Simulation summary

[HSE06 ΔSCF on r2SCAN+rVV10 geometries] fluorinated monoclinic HfO2(001), with 7.6 bridging F per nm², O atom (in C6H15O3Si; bonded to C and Si, and to Hf of the surface) of reacted Si(OEt)4 (split into C6H15O3Si (on Hf and O) and C2H5O (on Hf)), coverage 0.95 per nm² (remark: not checked against measurements; one of several forms of this termination; the surface is metastable, as it has a lower form; other products may be lower): binding-energy shift ΔEb of the O 1s photoelectron line from that of O bound to C and Si in gaseous tetraethyl orthosilicate (TEOS) = 1.09 eV
[HSE] HfSiO₄ (I4₁/amd), substitutional nitrogen impurity at the oxygen site adjacent to a silicon antisite on the hafnium site (N_O–Si_Hf), charge 0, spin 1/2, about Cs symmetry, nucleus: O with 1 Si at 1.63 Å and 2 Hf at 2.12 to 2.28 Å, 2.92 Å from the atom with the most spin, mean of 2 alike: a_iso(¹⁷O) = -1.00 MHz, axial component of the ¹⁷O hyperfine tensor, (A∥ − A_iso)/2 = -1.90 MHz, ¹⁷O nuclear quadrupole coupling e²Qq/h = -3.12 MHz, EFG asymmetry parameter η = 0.85, N↑ − N↓ in the atom's Voronoi cell = 0.009 electrons, p-projected spin magnetization within the atom's PAW sphere = 0.007 electrons